hcp Rh (0001) surface, slab thickness = 4.3 Å; DFT-PBEsol; surface energy 2.28 J m⁻²